First-principles data

r2SCAN+U predicts that Ag3MnCl2F6 [C2/m] has a minimum Mn–F interatomic distance of 1.80 angstrom, a minimum Ag–F interatomic distance of 2.43 angstrom and a minimum Ag–Cl interatomic distance of 2.46 angstrom.
r²SCAN gives CoNi [R-3m] a shortest Co–Co distance of 2.45 angstrom and a shortest Ni–Ni distance of 2.45 angstrom.
r2SCAN+U gives Cr4O3F9 [P1] a minimum Cr–O interatomic distance of 1.64 angstrom and a minimum Cr–F interatomic distance of 1.87 angstrom.
r²SCAN gives Zr4Co3Ir [Pmmm] a minimum Zr–Co interatomic distance of 2.76 angstrom and a minimum Zr–Ir interatomic distance of 2.80 angstrom.
r²SCAN predicts that CaPd4In [F-43m] has a shortest Pd–Pd distance of 2.66 angstrom, a minimum Pd–In interatomic distance of 3.13 angstrom and a minimum Ca–Pd interatomic distance of 3.14 angstrom.
r²SCAN predicts that ScHf2Zr4Ti [P4/mmm] has a minimum Hf–Zr interatomic distance of 3.12 angstrom, a minimum Zr–Ti interatomic distance of 3.12 angstrom and a minimum Sc–Hf interatomic distance of 3.16 angstrom.
r²SCAN gives Ba2AuScO4 [P4/mmm] a minimum Au–O interatomic distance of 1.99 angstrom, a minimum Sc–O interatomic distance of 2.06 angstrom and a minimum Ba–O interatomic distance of 2.78 angstrom.
r2SCAN+rVV10 predicts that CsNaB2Br8 [P-3] has a minimum B–Br interatomic distance of 2.02 angstrom, a minimum Na–Br interatomic distance of 2.98 angstrom and a minimum Cs–Br interatomic distance of 3.75 angstrom.
r2SCAN+rVV10 predicts that CuPSe3 [C2/m] has a minimum P–Se interatomic distance of 2.17 angstrom and a minimum Cu–Se interatomic distance of 2.47 angstrom.
r²SCAN predicts that La3Cu4Zn2 [C2/m] has a shortest Cu–Cu distance of 2.52 angstrom, a minimum Cu–Zn interatomic distance of 2.53 angstrom and a minimum La–Cu interatomic distance of 3.10 angstrom.
r2SCAN+rVV10 predicts that Y6Si2SbSe3 [C2/m] has a minimum Y–Si interatomic distance of 2.83 angstrom, a minimum Y–Se interatomic distance of 2.90 angstrom and a minimum Y–Sb interatomic distance of 2.98 angstrom.
r²SCAN gives DyRhIn5 [P4/mmm] a minimum Rh–In interatomic distance of 2.74 angstrom, a shortest In–In distance of 2.96 angstrom and a minimum Dy–In interatomic distance of 3.22 angstrom.
r²SCAN predicts that Zr4AuC3 [P63/mmc] has a minimum Zr–C interatomic distance of 2.27 angstrom and a minimum Zr–Au interatomic distance of 2.94 angstrom.
r2SCAN+U gives Ba4YU3O12 [C2/m] a minimum U–O interatomic distance of 2.16 angstrom, a minimum Y–O interatomic distance of 2.27 angstrom and a minimum Ba–O interatomic distance of 2.67 angstrom.
r2SCAN+rVV10 predicts that C15H13BrN2O [P21] has a minimum H–N interatomic distance of 1.02 angstrom, a minimum C–H interatomic distance of 1.08 angstrom, a minimum C–O interatomic distance of 1.24 angstrom, a minimum C–N interatomic distance of 1.28 angstrom, a shortest C–C distance of 1.39 angstrom and a minimum C–Br interatomic distance of 1.90 angstrom.
r²SCAN predicts that CuSe [P63mc] has a minimum Cu–Se interatomic distance of 2.35 angstrom.
r²SCAN predicts that Ba3Pb2SbO9 [P-1] has a minimum Sb–O interatomic distance of 2.00 angstrom, a minimum Pb–O interatomic distance of 2.14 angstrom and a minimum Ba–O interatomic distance of 2.76 angstrom.
r²SCAN gives LaNiAl3 [I4mm] a minimum Ni–Al interatomic distance of 2.38 angstrom and a minimum La–Al interatomic distance of 3.17 angstrom.
r²SCAN gives RbCa2IO6 [Pnnm] a minimum I–O interatomic distance of 1.86 angstrom, a minimum Ca–O interatomic distance of 2.35 angstrom and a minimum Rb–O interatomic distance of 2.54 angstrom.
r²SCAN predicts that Mg2IrPt [P4/mmm] has a minimum Mg–Ir interatomic distance of 2.67 angstrom and a minimum Mg–Pt interatomic distance of 2.71 angstrom.
r²SCAN predicts that Cs2RbSn2F7 [C2/m] has a minimum Sn–F interatomic distance of 2.06 angstrom, a minimum Cs–F interatomic distance of 2.86 angstrom and a minimum Rb–F interatomic distance of 3.09 angstrom.
r2SCAN+rVV10 gives La2CuTe [Cmcm] a shortest Cu–Cu distance of 2.75 angstrom, a minimum La–Cu interatomic distance of 2.91 angstrom and a minimum La–Te interatomic distance of 3.22 angstrom.
r2SCAN+rVV10 gives FrCoAmSe3 [Cmcm] a minimum Co–Se interatomic distance of 2.41 angstrom, a minimum Am–Se interatomic distance of 2.87 angstrom and a minimum Fr–Se interatomic distance of 3.64 angstrom.
r2SCAN+U predicts that Ba2MnO3F [P4/nmm] has a minimum Mn–O interatomic distance of 1.99 angstrom, a minimum Ba–O interatomic distance of 2.67 angstrom and a minimum Ba–F interatomic distance of 2.75 angstrom.